Crystal; Space group; System; Functional; Remark; Ionization energy [eV]
tetragonal AsF5Fr2O; I4mm; (100) surface plane, 6.4 Å film; DFT (r2SCAN); -; 6.04
monoclinic tellurium(VI) oxide (TeO3); C2/m; 2D form, 2 layers; HSE06+D3; -; 10.51
tetragonal ordered Mg0.4Zn0.6S; I-4m2; (100) surface plane, 7.7 Å film; DFT (LDA); -; 6.24
ordered PtS0.5Se1.5; -; 2D form; DFT-PBEsol; doubtful; 5.95
KNO2; P21/c; (001) surface, 6.7 Å film; DFT-PBEsol; -; 5.19
CdZn2S2Se; P63mc; (10-10) surface, 3.4 Å film; DFT-PBEsol; -; 5.70
rhombohedral PbPo2Sn; R-3m; (11-20) surface plane, 9.2 Å film; hybrid DFT (HSE06); -; 4.63
tetragonal YNbO4; I41/a; (001) surface, 8.2 Å film; hybrid DFT (HSE06); -; 8.33